Simulation summary

Formula & Space group & Case & Functional & Remark & Result \\
\hline
alpha-quartz SiO2 & P3221 & F on O's site next to a vacancy of O, net spin 1 μB at charge 0 and 0 μB at charge -1, in a metastable form at charge 0 & HISS + one-dimensional multiphonon theory with HSE06 coupling & it has rearranged away from the named sites; one vibration describes it poorly; from an extrapolated curve; other routes probably dominate; such values missed their lab check badly, and real capture can be far faster & direct MPE hole capture cross section at 300 K (initial charge -1) 1.2e-21 cm² \\
ordered Hf$_{0.5}$Zr$_{0.5}$O$_{2}$ & Pc & substitutional Rh impurity at the Hf site, μ$_{tot}$(q = -2) = 1 μB, μ$_{tot}$(q = -3) = 0 μB, q = -3 in a metastable atomic configuration & DD-r2SCAN + one-dimensional multiphonon theory with HSE06 coupling & a lower electronic state was found; one vibration describes it poorly; such values missed their lab check badly, and real capture can be far faster & direct non-radiative multiphonon capture cross-section for electrons at 300 K, defect initially in charge state -2 9e-18 cm² \\
monoclinic HfO2 & P21/c & Si on Hf's site next to W on Hf's site, net spin 1 μB at charge +1 and 2 μB at charge 0, in a metastable form at charge 0 & r2SCAN + one-dimensional multiphonon theory with HSE06 coupling & other routes probably dominate; near or past the s-wave limit, so it only shows fast capture; such values missed their lab check badly, and real capture can be far faster & direct non-radiative multiphonon capture cross-section for electrons at 300 K, defect initially in charge state +1 3.9e-14 cm² \\
Si (silicon) & - & complex of Sb on a lattice site and Te on a lattice site, total magnetization (μB): 0 for q = +3, 1 for q = +2 & DD-r2SCAN + one-dimensional multiphonon theory with HSE06 coupling & the pair isn't bound at some charges; depends on where the coupling is taken; such values missed their lab check badly, and real capture can be far faster & direct MPE hole capture cross section at 300 K (initial charge +2) 3.9e-21 cm² \\